Calculated properties

Formula, Case, Theory, Remark, Segregation energy from the same sort of site in bulk CuAl2 (negative if bound) (most stable site) [eV]
Mo substituting for Al at the Σ5 (310)[001] symmetric tilt grain boundary in θ-CuAl2, 1.1 solute atoms per nm², PBEsol, not checked against measurements; may include another fault beside the boundary, -0.53